First-principles data

gaseous CoH(cod)⁻, doublet, anion of: (1,5-cyclooctadiene)hydridocobalt
functional: PBE0-D3(BJ)//ωB97X-D3(BJ)
electronic energy difference E(quartet) − E(doublet): 0.19 eV